At the r2SCAN+U and HSE06 level, GdNi(SO₄)(OH)₃ (space group No. 62) shows a vibrational frequency with the highest IR intensity of 1089 cm⁻¹, an intensity of the strongest IR band of 1024 km/mol, a combined IR intensity of all vibrational modes of 8654 km/mol and a highest polar LO phonon frequency of 3637 cm⁻¹.